Computed values

diffusion of the pair of substitutional Ru and a vacancy on Si sites in bulk C11b WSi2 / DFT-r2SCAN (remark: not checked against measurements) / E_m 1.01 eV
HCOOH* dissociation to COOH* and H* on the Ru(101̄5) surface with 1.8 preadsorbed EtCp ligands per nm², 1.69 nm² cell / r2SCAN+rVV10//rev-vdW-DF2 (remark: the same calculation in rev-vdW-DF2 missed its lab check on clean surfaces' barriers; any barrier to entering the layer is left out; the saddle is mainly another motion than the bond's breaking) / apparent activation barrier, referenced to the gas-phase reactant -1.39 eV
reaction 2 Ni(acac)2(g) + 7 Al(C2H5)3(g) → Ni2Al3(s) + 4 Al(C2H5)2(acac)(g) + 13 C2H4(g) + 13/2 H2(g), acac: acetylacetonate / ωB97M(2) with measured sublimation enthalpies and rev-vdW-DF2's formation energy of the solid (remark: the same calculation in ωB97M-V missed its lab check) / ΔH(298 K) of reaction -0.77 eV
Cr monomer at a close-packed step on Ag(100) / transition-state theory on r2SCAN+rVV10 (remark: this method missed its lab check on barriers) / intralayer hop rate per path on the terrace, 25 °C 130000 s⁻¹ / intralayer hop rate per path on the terrace, 100 °C 4.1e+06 s⁻¹ / intralayer hop rate per path on the terrace, 250 °C 2e+08 s⁻¹ / intralayer hop rate per path on the terrace, 400 °C 1.7e+09 s⁻¹